DFT results

Compound & Space group & Case & Theory & Remark & Result \\
\hline
β-Si$_{3}$N$_{4}$ & - & antisite N on the Si sublattice, net spin 1 μB at charge -2 and 0 μB at charge -3 & DD-r²SCAN + one-dimensional multiphonon theory with HSE06 coupling & from an extrapolated curve; other routes probably dominate; depends on where the coupling is taken; such values missed their lab check badly, and real capture can be far faster & hole capture cross section by direct multiphonon emission at room temperature for the defect in charge state -3 1.4e-19 cm² \\
alpha-quartz SiO2 & P3221 & interstitial Pt, net spin 0 μB at charge 0 and 1 μB at charge -1 & DD-r²SCAN + one-dimensional multiphonon theory with HSE06 coupling & one charge is never the lowest (negative U); one vibration describes it poorly; near or past the s-wave limit, so it only shows fast capture; such values missed their lab check badly, and real capture can be far faster & electron-capture cross section of the 0 charge state at room temperature, direct multiphonon process 1.4e-13 cm² \\
hexagonal La$_{2}$O$_{3}$ & No. 164 & La-site vacancy, net spin 1 μB at charge 0 and 0 μB at charge -1, in a metastable form at charge 0 & HSE06 + one-dimensional multiphonon theory & the same atoms are lower as another defect; the host also self-traps holes; from an extrapolated curve; other routes probably dominate; near or past the s-wave limit, so it only shows fast capture; such values missed their lab check badly, and real capture can be far faster & hole capture cross section by direct multiphonon emission at room temperature for the defect in charge state -1 6.3e-15 cm²; hole capture cross section by direct multiphonon emission at 150 K for the defect in charge state -1 8.5e-15 cm²; hole capture cross section by direct multiphonon emission at 450 K for the defect in charge state -1 5e-15 cm²; direct multiphonon rate coefficient for hole capture at room temperature into the defect with initial charge q = -1 4.9e-08 cm³/s; apparent activation energy E$_{σ}$ for hole capture at charge -1, from the cross-section near 300 K -0.01 eV \\
c-Si & - & substitutional Mn impurity, net spin 2 μB at charge +1 and 3 μB at charge 0 & DD-r²SCAN + one-dimensional multiphonon theory with HSE06 coupling & may be a broken-symmetry spin state; from an extrapolated curve; such values missed their lab check badly, and real capture can be far faster & hole capture cross section by direct multiphonon emission at room temperature for the defect in charge state 0 2.9e-15 cm² \\
α-Al$_{2}$O$_{3}$ & - & Au interstitial, net spin 0 μB at charge +1 and 1 μB at charge 0, in a metastable form at charge 0 & r²SCAN + one-dimensional multiphonon theory with HSE06 coupling & one charge is never the lowest (negative U); it has rearranged away from the named sites; from an extrapolated curve; near or past the s-wave limit, so it only shows fast capture; such values missed their lab check badly, and real capture can be far faster & electron-capture cross section of the +1 charge state at room temperature, direct multiphonon process 5.4e-13 cm² \\
4H-SiC & - & Cd on the Si site, on the hexagonal site of Si, net spin 1 μB at charge -1 and 0 μB at charge -2 & HSE06 + one-dimensional multiphonon theory & from an extrapolated curve; other routes probably dominate; such values missed their lab check badly, and real capture can be far faster & hole capture cross section by direct multiphonon emission at room temperature for the defect in charge state -2 1.4e-18 cm²; hole capture cross section by direct multiphonon emission at 150 K for the defect in charge state -2 1.7e-18 cm²; hole capture cross section by direct multiphonon emission at 450 K for the defect in charge state -2 2.1e-18 cm²; direct multiphonon rate coefficient for hole capture at room temperature into the defect with initial charge q = -2 1.3e-11 cm³/s; apparent activation energy E$_{σ}$ for hole capture at charge -2, from the cross-section near 300 K 0.01 eV \\
Ga1 In1 O4 Zn1 & No. 10 & gallium–oxygen divacancy ($\mathrm{V_{Ga}}$–$\mathrm{V_{O}}$), with its cations ordered, on the O site with 2 Ga + 2 Zn neighbours at a mean 1.99 Å, net spin 2 μB at charge +1 and 1 μB at charge 0 & r²SCAN + one-dimensional multiphonon theory with HSE06 coupling & one charge is never the lowest (negative U); other routes probably dominate; depends on where the coupling is taken; such values missed their lab check badly, and real capture can be far faster & electron-capture cross section of the +1 charge state at room temperature, direct multiphonon process 3.5e-22 cm² \\
hexagonal GaN & - & Mo interstitial, net spin 2 μB at charge +4 and 3 μB at charge +3, in a metastable form at charge +4 & HISS + one-dimensional multiphonon theory with HSE06 coupling & an unsure charge correction; the carrier changes its orbital on the way; from an extrapolated curve; the repulsion is overstated; such values missed their lab check badly, and real capture can be far faster & hole capture cross section by direct multiphonon emission at room temperature for the defect in charge state +3 2.5e-22 cm² \\